DFT results

When K3Cu2MgCl9 (P-3m1) is calculated with r2SCAN, the in-plane (ab) hole effective mass is 1.6 mₑ and the effective mass of holes in the c direction is 1.4 mₑ.
When C<sub>15</sub>H<sub>10</sub>KNO<sub>5</sub> (P2<sub>1</sub>, no. 4) is calculated with r2SCAN+rVV10, the hole effective mass along [010] is 3.0 mₑ and the hole effective mass along [10−1] is 10 mₑ.
We ran r2SCAN+rVV10 on C<sub>9</sub>H<sub>14</sub>N<sub>2</sub>O<sub>6</sub> (P2<sub>1</sub>, no. 4) and found that its effective hole mass along a direction tilted 7° from the normal to the b–c plane is 1.8 mₑ, its hole effective mass along [010] is 2.4 mₑ and its hole effective mass m<sub>h</sub>* at 7° from [001] is 18 mₑ.
We ran r2SCAN+U on ZnCoTi(PO<sub>4</sub>)<sub>3</sub> (R3c, no. 161) and found that its in-plane (ab) hole effective mass is 2.0 mₑ and its effective mass of holes in the c direction is 12 mₑ.
We ran r2SCAN on Na<sub>2</sub>Pb(BO<sub>3</sub>)<sub>2</sub> (R-3, no. 148) and found that its in-plane (ab) hole effective mass is 3.6 mₑ and its effective mass of holes in the c direction is 15 mₑ.
When KCuTcCl<sub>6</sub> (P-31c, no. 163) is calculated with r2SCAN+rVV10, the in-plane (ab) hole effective mass is 22 mₑ.
When KGe<sub>2</sub>N<sub>3</sub> (Cmc2<sub>1</sub>, no. 36) is calculated with r2SCAN, the hole effective mass along the a axis is 0.70 mₑ, the hole effective mass along [010] is 2.8 mₑ and the effective mass of holes in the c direction is 5.0 mₑ.
When Rb<sub>2</sub>TlPaTe<sub>4</sub> (P2/m, no. 10) is calculated with r2SCAN+rVV10, the effective hole mass along a direction tilted 8° from the normal to the b–c plane is 0.43 mₑ, the hole effective mass along [010] is 0.77 mₑ and the hole effective mass m<sub>h</sub>* at 8° from [001] is 3.3 mₑ.